YNiCu intermetallic (Pmma, #51), under biaxial strain of +2% in the (100) plane, other dimensions fixed | r2SCAN+rVV10 | calculated E_g: 0.00 eV
TiCr2Co9 intermetallic (P4/mmm, #123) | hybrid DFT (HSE06) | calculated E_g: 0.00 eV
U2TlSe6 (Immm) | hybrid DFT (HSE06) | calculated E_g: 0.00 eV
CaCdPH (P63mc) | WC | calculated E_g: 1.03 eV
Sc4CoCu2Ga intermetallic (R-3m, #166) | SG4 | calculated E_g: 0.00 eV
scandium silver selenide (ScAgSe2) (C2/m, #12) | evGW@r2SCAN | calculated E_g: 2.87 eV
Ag2Te2Se (C2/m), -4.5% biaxial strain in the (001) plane, other dimensions held | M11-L | calculated E_g: 0.00 eV
Fe4CoGa5 intermetallic (P4/mmm, #123), ε_biax = +2% in the (001) plane | BEEF-vdW | calculated E_g: 0.00 eV